DFT results

At the r2SCAN+U+rVV10 level, Rb2CrSnBr6 (I4/mmm) shows a DOS(EF) of 0.14 per eV per atom.
According to r2SCAN+U, Ba4TiNb3O12 (Im-3m) has a DOS(EF) of 0.25 per eV per atom.
According to r2SCAN meta-GGA, tetragonal La2Au3Al4Sn (P-4m2) has a DOS(EF) of 0.34 per eV per atom.
According to r2SCAN meta-GGA, Ce2CrN3 (Immm) has a DOS(EF) of 0.38 per eV per atom.
According to r2SCAN meta-GGA, rhombohedral BaMg2Au4Al (R-3m) has a DOS(EF) of 0.39 per eV per atom.
At the r2SCAN meta-GGA level, trigonal ordered Hf0.75Ti0.25Sb0.5As0.5 (P3m1) shows a DOS(EF) of 0.29 per eV per atom.
According to r2SCAN meta-GGA, orthorhombic Ca2RhO4 (Cmmm) has a DOS(EF) of 0.16 per eV per atom.
According to r2SCAN+rVV10, LaIrSb2 (Cmmm) has a DOS(EF) of 0.12 per eV per atom.
According to r2SCAN meta-GGA, rhombohedral BaAu5In (R-3m) has a DOS(EF) of 0.28 per eV per atom.
According to r2SCAN meta-GGA, tetragonal Ti3Nb2In (P4/mmm) has a DOS(EF) of 0.71 per eV per atom.
According to r2SCAN meta-GGA, hexagonal PuOs2 (P6_3/mmc) has a DOS(EF) of 1.23 per eV per atom.
According to r2SCAN meta-GGA, rhombohedral Ta3V3Sn2 (R32) has a DOS(EF) of 0.99 per eV per atom.